First-principles data

zirconium diboride (P6/mmm), structure type AlB2, tensile axis ∥ [0001], other σij = 0
functional: DFT-r2SCAN
transverse strain perpendicular to the loading direction and to [2-1-10] at 1% tensile strain: -0.2 %
transverse strain perpendicular to the loading direction and to [2-1-10] at 2.5% tensile strain: -0.5 %
transverse strain perpendicular to the loading direction and to [2-1-10] at 5% tensile strain: -0.8 %
transverse strain perpendicular to the loading direction and to [2-1-10] at 7.5% tensile strain: -1.2 %
transverse strain perpendicular to the loading direction and to [2-1-10] at 10% tensile strain: -1.5 %
transverse strain perpendicular to the loading direction and to [2-1-10] at 12.5% tensile strain: -1.8 %

wurtzite GaN (P63mc), Al on Ga's site next to a vacancy of Ga, net spin 3 μB at charge 0 and 2 μB at charge -1
functional: r²SCAN + one-dimensional multiphonon theory with HSE06 coupling
remark: the spin is unsure; other routes probably dominate; such values missed their lab check badly, and real capture can be far faster
σp(T = 300 K) for direct multiphonon capture of a hole at a defect of charge -1: 2.9e-16 cm²

amorphous ternary oxide containing gallium and zinc in a mole ratio of 1 to 2, Ga atom (bonded to 4 O; 2.62 Å from the defect) at interstitial H (charge +1; as a hydroxyl; nearest metals Ga at 2.3 Å, Zn at 2.4 Å, Ga at 2.4 Å, Ga at 2.6 Å and Zn at 2.7 Å)
functional: DFT-r2SCAN
remark: such values missed their lab check; a learned potential made the glass
NQCC C_Q for Ga-71: 18.2 MHz
electric field gradient asymmetry parameter: 0.38

bare Ru(0001), surface Ru atom (bonded to 9 Ru, and to C and Mo of the adsorbate; level with the adsorbate-free surface's top heavy atom) beside intact adsorbed Mo(C6H6)2, coverage 0.99 per nm²
functional: PBEsol ΔSCF on r²SCAN+rVV10 geometries
remark: its lab check passed, but had no case like this; partly dissociated, with a bond stretched by over 18%; at best metastable, as a reacted form is lower
binding energy of the Ru 3d5/2 photoemission line (zero at the Fermi level, calibrated using one measured line): 279.67 eV
Ru 3d5/2 relative binding energy (substrate line set to zero): -0.33 eV

nickel monoaluminide (Pm-3m), single F atom in the nickel vacancy (V_Ni), shifted away from the vacancy centre,, CsCl prototype, 108 atoms in the defect-free supercell
functional: DFT-r2SCAN
intermediate principal value of the double-force tensor: 2.8 eV
largest principal component of the elastic dipole tensor P: 6.4 eV

aqueous cleavage of the Ge-H bond of GeH2(GeH3)-H (a cluster model of germanium) by HF with H3O⁺, adduct-free direct pathway, 1 M etchant as a preformed complex, 3 added explicit waters
functional: PBE0-D3(BJ)/SMD//B3LYP-D4
remark: this method missed its lab check; ωB97M-V's barriers for Ge and SiGe are far above those from measured etch rates
maximum Gibbs energy rise from the reactants or any minimum to a later transition state at 25 °C: 130.0 kJ mol⁻¹
log10 k (Eyring, per bond, k in s⁻¹, 25 °C, 1 M preassociated etchant): -10.0

(Ca, Hf) co-doped layered hexagonal Al0.75Sc0.25N with 8.33% Ca and 8.33% Hf on the cation sites, layers held flat, stress-free, Al28Sc12Hf4Ca4N48 SQS supercell, one configuration
functional: r²SCAN+rVV10
Ca effective coordination number: 4.9
mean interatomic distance from Ca to its bonded neighbors: 2.269 Å
N effective coordination number: 4.3
mean interatomic distance from N to its bonded neighbors: 2.034 Å

a-In–Ga–Zn–O with cation ratio In:Ga:Zn = 3:1:2, O atom (of those within 4 Å) whose 1s level changes most at an O vacancy (charge +2)
functional: r²SCAN with half a core hole
remark: such values missed their lab check; a learned potential made the glass; some sites aren't minima in HSE06; some sites include a lasting rearrangement of the glass
onset energy E_onset of the O K absorption edge at 0.25 Mb (average of the 3 sites with a first coordination shell of 3 In, 1 eV broadening, calibrated against the measured ZnO peak): 530.51 eV
mean O K-edge absorption onset over the 3 sites bonded to 1 In, 1 Ga and 1 Zn (cross-section threshold 0.25 Mb, 1 eV broadening, calibrated to the measured ZnO peak): 531.65 eV
center of gravity of the O K-edge absorption from 528 to 548 eV (mean of 29 sites, 1 eV broadening, energy scale calibrated to the measured ZnO peak): 538.56 eV
centre of gravity of the oxygen K-edge X-ray absorption from 528 to 548 eV, with 1 eV broadening and the energy scale set by the measured ZnO peak, smallest of 29 site values: 537.87 eV
highest of 29 site-resolved oxygen K-edge absorption centroids (taken from 528 to 548 eV, spectra broadened by 1 eV and calibrated to the experimental ZnO peak): 539.29 eV
site-to-site variation (1σ) in the O K-edge XAS centroid energy across 29 sites: 0.30 eV

CH3NCH2 adsorbed on Al-terminated Ni2Al3(10-11)
functional: detailed balance with unit sticking on RPBE//rev-vdW-DF2
remark: the same calculation in rev-vdW-DF2 missed its lab check on binding energies
log10(kd/s⁻¹) for desorption at 200 °C: -0.1
log10(kd/s⁻¹) for desorption at 300 °C: 3.0
log10(kd/s⁻¹) for desorption at 400 °C: 5.2

aqueous conversion of [Zr(C5H8NO2)(OH)3(H2O)] (distorted octahedral, singlet, ligand bound by 1 amine N and 1 carboxyl O) to [Zr(C5H8NO2)(OH)3(H2O)2] (pentagonal bipyramidal, singlet, ligand bound by 1 amine N and 1 carboxyl O), balanced by liquid water; ligand, in any protonation state: L-prolinate
functional: ωB97M-V/SMD//B3LYP-D4 with no outer waters
remark: not checked against measurements
ΔG° at 25 °C: 27.7 kJ mol⁻¹

A-type lanthana, C at the La position, charge +1, at a 4-fold site of O, 4-fold site of O and a 4-fold site of O, C1 symmetry, local vibrational mode: the 4th highest of 6
functional: DFT-r2SCAN
remark: the structure may be metastable in r2SCAN
proportion of the vibrational mode's kinetic energy localised on the carbon of the defect: 0.79
fraction of the mode's kinetic energy on an O atom 1.30 Å from the defect's C (larger fraction of 2 such atoms): 0.07
KE(O)/KE(mode) for O at 1.30 Å from defect C (lower ratio of 2 such atoms): 0.07
normalized kinetic energy distribution (KED) weight in the mode for a neighboring O atom 1.31 Å away from the defect's C: 0.07
vibration angle of the defect's C atom with respect to the c-axis: 1 deg

a-Al2O3-coated a-SiO2, O atom (bonded to 2 Si at 1.59 to 1.62 Å with an angle of 143°; 3.4 Å from the defect's centre; 1.0 Å into the amorphous SiO2 from the interface) at interstitial H (charge +1; 2.3 Å into the amorphous SiO2 from the interface) in a stack
functional: HSE06 ΔSCF
remark: atoms' shifts narrowly missed their lab check; one small model of the interface; includes a wider rearrangement of the stack; includes this model's interface dipole
O 1s binding energy shift relative to the average inside the defect-free amorphous Al2O3: 1.02 eV